Within r2SCAN+rVV10, R-3c Ni3C(01-12) on Fm-3m Cu(111) is found to have a work of separation per unit area of 3.91 J/m², a shortest film–substrate distance of 2.38 angstrom and a contact potential across the interface of -0.0179 eV.
Ta₃N (space group Fddd) was studied in r²SCAN, where its density equals 15.74 g/cc, its energy relative to competing phases equals 51 meV per atom, its E_coh equals 7.89 eV per atom and its density of states at the Fermi level equals 0.41 per eV per atom.
Fm-3m KF(100) on Pm-3m SrMnO3(100) was studied in r2SCAN+rVV10 with HSE06 band edges, where its VBO (KF − SrMnO₃) equals -2.92 eV and its CBO (KF − SrMnO₃) equals 3.53 eV.
Within r2SCAN+rVV10 with HSE06 band edges, cubic BeS(110) covered by cubic ZnSe(110) is found to have a VBO (ZnSe − BeS) of 1.03 eV and a CBO (ZnSe − BeS) of -0.709 eV.